Relaxed structures from a DFT study of F on O's site next to Ga on Hf's site in HfZrO4 (Pc); polar orthorhombic phase, Hf and Zr in alternate (001) planes, on the O site with 2 Hf and 1 Zr at a mean 2.11 Å

They can include metastable forms, forms that only their symmetry keeps from distorting, and reference structures, such as a clean host or a free molecule. Many lattices were held, and may come from another functional. Learned potentials proposed many of the starting structures, and made any amorphous part.

A supercell with the defect (1 F, 1 Ga, 23 Hf, 95 O and 24 Zr atoms, charge +1, net moment 1 μB), relaxed in HSE06:
144
Lattice="-5.2731 -10.1022 5.0861 -5.25 5.0511 -10.1482 5.2808 -5.0511 -10.1641" pbc="T T T"
Zr -0.128 -1.143 -17.831
O -1.402 -4.8 -16.461
O -1.472 -0.002 -16.415
F -0.609 -2.304 -16.015
Hf -2.43 -6.219 -15.213
Hf 0.265 -3.992 -15.178
Ga -2.415 -1.014 -15.002
O -3.792 -5.206 -13.966
O -3.79 -0.172 -14.006
O -1.15 -4.914 -13.949
O -1.167 0.203 -13.914
O -1.876 -2.217 -13.561
O 0.74 -2.876 -13.456
O -4.538 -7.922 -13.434
O -1.918 -7.251 -13.435
O -4.541 -2.881 -13.409
Zr -2.777 -8.921 -12.669
Zr -5.417 -6.269 -12.662
Zr -0.143 -6.27 -12.656
Zr 2.507 -3.865 -12.687
Zr -2.754 -3.845 -12.681
Zr -0.133 -1.195 -12.68
Zr -2.771 1.2 -12.677
O -4.074 -10.302 -11.407
O -1.416 -9.93 -11.395
O -4.043 -5.243 -11.406
O 1.234 -5.235 -11.425
O -1.412 -4.891 -11.41
O 3.869 -4.861 -11.404
O -4.039 -0.174 -11.421
O -1.411 0.169 -11.396
O -3.358 -7.916 -10.876
O -6.003 -7.306 -10.892
O -0.72 -7.264 -10.863
O -3.352 -2.846 -10.895
O 1.911 -2.849 -10.906
O -5.986 -2.206 -10.881
O -0.742 -2.232 -10.93
O -3.35 2.205 -10.868
Hf 2.817 -6.228 -10.161
Hf -5.08 -3.884 -10.156
Hf 0.19 -3.881 -10.154
Hf -2.438 -11.301 -10.134
Hf -5.083 -8.944 -10.121
Hf 0.186 -8.936 -10.14
Hf -2.461 -6.233 -10.144
Hf -2.449 -1.176 -10.142
Hf -5.07 1.185 -10.148
O -3.816 -10.291 -8.883
O -1.174 -9.931 -8.871
O -3.827 -5.227 -8.885
O 1.448 -5.238 -8.911
O -6.453 -4.868 -8.883
O -1.199 -4.865 -8.896
O 4.076 -4.848 -8.877
O -3.827 -0.168 -8.889
O -6.46 0.181 -8.88
O -1.184 0.173 -8.887
O -4.553 -7.921 -8.353
O -1.926 -7.243 -8.354
O 3.374 -7.24 -8.377
O -4.556 -2.86 -8.362
O 0.721 -2.86 -8.389
O -1.922 -2.185 -8.361
O -1.902 -12.284 -8.343
O 0.749 -7.922 -8.324
O -7.19 -7.219 -8.339
O -7.186 -2.171 -8.345
O -4.557 2.191 -8.339
Zr 2.519 -8.938 -7.698
Zr -0.138 -11.278 -7.584
Zr -2.78 -8.923 -7.601
Zr -5.417 -6.235 -7.604
Zr -0.16 -6.216 -7.629
Zr -8.05 -3.862 -7.605
Zr -2.787 -3.869 -7.604
Zr 2.466 -3.906 -7.561
Zr -5.413 -1.202 -7.612
Zr -0.143 -1.192 -7.617
Zr -2.78 1.187 -7.604
O 1.093 -5.135 -6.415
O -4.057 -10.284 -6.324
O 1.234 -10.148 -6.33
O -1.427 -9.929 -6.309
O -9.303 -5.215 -6.318
O -4.068 -5.23 -6.327
O -6.682 -4.855 -6.32
O -1.468 -4.898 -6.331
O -4.027 -0.216 -6.329
O -1.409 0.178 -6.33
O -0.716 -12.283 -5.79
O -3.343 -7.905 -5.802
O 2.001 -7.656 -5.772
O -5.993 -7.252 -5.796
O -0.652 -7.261 -5.8
O -3.363 -2.859 -5.794
O -8.639 -2.806 -5.814
O 1.905 -2.85 -5.794
O -5.988 -2.176 -5.796
O -0.73 -2.212 -5.822
O -3.359 2.177 -5.782
Hf 0.184 -13.961 -5.082
Hf -5.088 -8.925 -5.064
Hf -7.709 -6.225 -5.063
Hf -2.463 -6.232 -5.062
Hf -5.091 -3.872 -5.064
Hf 0.165 -3.882 -5.077
Hf -2.426 -1.202 -5.077
Hf -2.469 -11.302 -5.048
Hf 0.119 -8.944 -5.01
O -3.827 -10.272 -3.804
O -1.195 -9.944 -3.795
O -9.108 -5.233 -3.801
O -3.824 -5.233 -3.81
O -6.465 -4.878 -3.796
O -1.19 -4.889 -3.808
O -3.812 -0.198 -3.81
O -1.191 0.168 -3.803
O -1.94 -12.299 -3.26
O -4.561 -7.915 -3.271
O -1.914 -7.257 -3.288
O -7.199 -7.234 -3.265
O -4.562 -2.882 -3.262
O 0.705 -2.878 -3.264
O -1.92 -2.193 -3.276
Zr -2.799 -8.919 -2.515
Zr -5.428 -6.242 -2.521
Zr -0.146 -6.242 -2.537
Zr -2.786 -3.873 -2.528
Zr -0.146 -1.19 -2.526
O -1.418 -4.873 -1.254
O -4.057 -10.287 -1.247
O -1.422 -9.939 -1.249
O -4.058 -5.231 -1.249
O -3.369 -7.909 -0.721
O -6.001 -7.259 -0.718
O -3.364 -2.855 -0.71
O -0.724 -2.19 -0.719
Hf -2.47 -11.282 0.012
Hf -5.1 -8.931 0.018
Hf -2.457 -6.243 -0.008
O -3.838 -10.279 1.273
O -3.829 -5.242 1.263
O -4.571 -7.912 1.809
